crystal & space group & system & theory & remark & result \\
\hline
Li2SrSe2 & P-3m1 & - & r²SCAN & - & reciprocal of the direction-averaged inverse hole effective mass 0.571 m_0; G_VRH 28.03 GPa; VRH Young's modulus 67.88 GPa; C11 72.95 GPa; C12 18.18 GPa \\
gold(I) cyanide (AuCN) & P6mm & - & rev-vdW-DF2 & doubtful & reciprocal of the direction-averaged inverse hole effective mass 0.521 m_0 \\
C5H5NS3 & P-1 & - & r²SCAN+D3(BJ) & - & reciprocal of the direction-averaged inverse hole effective mass 3.624 m_0 \\
Li5PTe & P4/mmm & fixed Li5PSe cell & DFT-LDA & - & reciprocal of the direction-averaged inverse hole effective mass 0.416 m_0; G_VRH 39.22 GPa; VRH Young's modulus 96.34 GPa; C11 129.8 GPa; C12 0.75 GPa \\
C16H10ZnN4O2 & P-1 & +2.4% strain applied along the [100] axis & r²SCAN+D3(BJ) & doubtful & reciprocal of the direction-averaged inverse hole effective mass 3.468 m_0 \\
ordered Sn0.25Si0.75O2 & C2 & +1.5% isotropic strain within the (001) plane & r²SCAN & doubtful & reciprocal of the direction-averaged inverse hole effective mass 4.499 m_0 \\
CuH4WNTe4 & I-4 & - & rev-vdW-DF2 & - & reciprocal of the direction-averaged inverse hole effective mass 0.871 m_0; G_VRH 7.71 GPa; VRH Young's modulus 20.53 GPa; C11 25.66 GPa; C12 17.50 GPa \\
ZrSiC2 & P3m1 & - & GGA-PBEsol & - & reciprocal of the direction-averaged inverse hole effective mass 0.262 m_0 \\
InLiGeSe4 & I-4 & - & WC & - & reciprocal of the direction-averaged inverse hole effective mass 0.389 m_0; G_VRH 15.76 GPa; VRH Young's modulus 40.18 GPa; C11 41.34 GPa; C12 19.60 GPa \\
C18H8N4O2 & C2/m & -2% uniaxial strain along [100] & r²SCAN+D3(BJ)-ATM & doubtful & reciprocal of the direction-averaged inverse hole effective mass 1.948 m_0 \\
higher manganese silicide Mn4Si7 & - & -0.8% strain applied along the [001] axis & HISS & doubtful & reciprocal of the direction-averaged inverse hole effective mass 1.529 m_0 \\
calcium orthotellurate (Ca3TeO6) & R-3 & - & DFT-LDA & - & reciprocal of the direction-averaged inverse hole effective mass 2.066 m_0 \\